At the TPSSh level, trigonal magnesium zinc telluride (MgZn₅Te₆) (No. 156) (-0.8% biaxial strain in the (10-10) plane) shows a calculated bandgap energy of 2.12 eV.
At the SCAN level, cubic intermetallic TiCr₂ (No. 227) shows a calculated bandgap energy of 0.00 eV.
At the M05-2X level, Zn6Te5S (Cm) (+2% biaxial strain in the (001) plane, other dimensions held) shows a calculated bandgap energy of 4.07 eV.
At the HSE06 hybrid DFT level, tetragonal indium gallium nitride (InGa₂N₃) (No. 119) (-1.5% uniaxial strain along [001]) shows a calculated bandgap energy of 1.86 eV.
According to DFT-LDA, monoclinic indium bismuth oxide (InBiO₄) (No. 15) has a calculated bandgap energy of 0.00 eV.
At the DFT (PBEsol) level, orthorhombic intermetallic CoPdNi₄ (No. 65) (+2.25% biaxial strain in the (001) plane, other dimensions held) shows a calculated bandgap energy of 0.00 eV.
At the HSE06 hybrid DFT level, orthorhombic scandium gallium phosphide (Sc₂GaP) (No. 63) (+1% biaxial strain in the (001) plane) shows a calculated bandgap energy of 0.00 eV.
According to PBEsol+DMFT, tetragonal Ba₂MnO₂Cl₂ (No. 139) (on the lattice of Sr2MnO2Cl2) has a calculated bandgap energy of 1.84 eV.
At the HSE06 hybrid DFT level, rhombohedral CdIn₂SiO₆ (No. 146) shows a calculated bandgap energy of 3.02 eV.
According to rev-vdW-DF2, orthorhombic MgTlInSnS₄ (No. 23) has a calculated bandgap energy of 0.41 eV.
According to PBEsol+DMFT, Heusler MnCo2Si (Fm-3m) (+0.5% biaxial strain in the (001) plane) has a calculated bandgap energy of 0.00 eV. Measurements on unstrained MnCo2Si (full-Heusler, Fm-3m) find a band gap of 0 eV (metallic, no gap).
According to r2SCANh, triclinic silver manganese indium telluride (AgMnInTe₃) (No. 1) (-3% biaxial strain in the (100) plane) has a calculated bandgap energy of 1.36 eV.
According to HSE03, Ba2Pt2Zn (Immm) has a calculated bandgap energy of 0.00 eV.
At the optPBE-vdW level, orthorhombic intermetallic Ti₅In₃ (No. 65) shows a calculated bandgap energy of 0.00 eV.
According to HISS, orthorhombic BaSi₂ has a calculated bandgap energy of 1.45 eV. Measurements on BaSi2 (Pnma) find a band gap of 1.3 eV (orthorhombic, BaSi2 type, 300 K, indirect; one of two listed values).
According to HSE06 hybrid DFT, orthorhombic scandium indium selenide (ScInSe₂) (No. 38) (on the lattice of PrInSe2) has a calculated bandgap energy of 0.00 eV.
At the LDA (VWN) level, BaSnF4 (Amm2) (on the lattice of BaGeF4) shows a calculated bandgap energy of 2.81 eV.
According to r2SCAN+SOC, cubic platinum germanide (PtGe) (No. 198) has a calculated bandgap energy of 0.00 eV. When PtGe (B31, Pnma) is measured, the band gap is 0 eV (a metal, no gap).
According to HISS, trigonal InAl₂BP₄ (No. 156) has a calculated bandgap energy of 1.23 eV.
According to HSE06 hybrid DFT, rhombohedral Al₇P₄As₃ (No. 146) has a calculated bandgap energy of 2.20 eV.
According to HSE06 hybrid DFT, marcasite-type RuAs2 (Pnnm) has a calculated bandgap energy of 0.97 eV. In the lab, it shows an optical gap of 0.8 eV (powder, 295 K, approximate, diffuse reflectance).
At the HISS level, orthorhombic Be₂Cd₂STe₃ (No. 25) shows a calculated bandgap energy of 2.27 eV.
According to GW (G₀W₀@HSE06), tetragonal silver cadmium gallium selenide (AgCd₂GaSe₄) (No. 121) has a calculated bandgap energy of 1.68 eV. In experiments on AgCd2GaSe4 (phase not stated), the band gap is 1.74 eV (77 K, approximate value).
According to HSE06 hybrid DFT, InGa2P2As (Imm2) has a calculated bandgap energy of 1.53 eV.